First-principles data

compound, case, theory, remark, result
aqueous cleavage of the Sn-O bond of Sn(OH)3-OSn(OH)2CH3 (a cluster model of a tin-oxo resist) by HF with H3O⁺, "3 more waters included explicitly, 1 mol dm⁻³ etchant with its components already associated, metal first takes up the new ligand", ωB97M-V/SMD//B3LYP-D4, "this method missed its lab check; the metal has fewer neighbors than in many solids, so may react far more easily than its film; the metal may hold too few waters; ωB97M-V's barriers on metals are below measured ones; forms with a further bridge, which can be much lower, were left out", activation free energy at 25 °C (largest rise from the reactants or any earlier minimum) 45.6 kJ mol⁻¹; common logarithm of the transition-state theory (TST) rate per bond per second with 1 molar pre-associated etchant at 25 °C 4.8
the reaction Al(Me-amd)(CH3)* → Al(Me-amd)* + CH3* on Al/Ir-terminated IrAl(110), "Me-amd: N,N'-dimethylacetamidinate", harmonic transition-state theory on r²SCAN+rVV10//rev-vdW-DF2, the same calculation in rev-vdW-DF2 missed its lab check on barriers, "lg(k_fwd/s⁻¹) at 200 °C 9.1; lg(k_fwd/s⁻¹) at 300 °C 9.9; lg(k_fwd/s⁻¹) at 400 °C 10.4; log10 of the reverse rate coefficient in s⁻¹ per surface site at 300 °C, for unit coverages of the reacting species 6.4"